crystal  symmetry  functional  result
BaPd4SnAs2  P4/mmm  DFT-r2SCAN  ratio of absorption cross-section to particle volume for a small sphere suspended in water at wavelengths of 400 to 700 nm 27 μm²/μm³; ratio of absorption cross-section to particle volume for a small sphere suspended in water at wavelengths of 700 to 1350 nm 5.9 μm²/μm³
Ir₂TiHfCa  I4̄m2  DFT-r2SCAN  shear modulus G 31.8 GPa; modulus of elasticity 88.4 GPa; Poisson ratio (ν) 0.39; mass per unit volume 10.4 g/cc; bulk modulus 132 GPa; AU 1.4
BiZr₂As  R3̄m  DFT-r2SCAN  density of states at the Fermi level 0.41 per eV per atom
Rh₇Mg₄P₆  Im3̄m  DFT-r2SCAN  CIELAB lightness L* 79; CIELAB a* 5; yellowness (b*) 3; CIELAB chroma C* 5